Simulation summary

Crystal  Symmetry  Method  Remark  max. atomic moment [μ_B]  Magnetic polarization J [T]  abs(P(EF)) [%]  Energetic preference for ferromagnetism over the lowest-lying alternative ordering [meV per magnetic atom]
La4Nb4W5O27  P4/mmm, tetragonal  r²SCAN  the magnetic order is undecided  0.49  0.03  28  3